DFT results

Compound  Case  Functional  Remark  ¹⁷O quadrupolar coupling constant C_Q [MHz]
amorphous InGaZnO4 of low density (5.53 g/cm³)  O atom (bonded to 1 In, 1 Ga and 1 Zn; to 2 Ga and 1 Zn without the defect; 3.78 Å from the defect) at an O vacancy (charge +2; the missing O was bonded to 3 In and 1 Zn; nearest metals In at 2.2 Å, In at 2.4 Å, In at 2.8 Å, In at 3.3 Å and Zn at 3.5 Å)  HSE06 on r2SCAN geometries  such values missed their lab check; a learned potential made the glass; includes a lasting rearrangement of the glass  6.11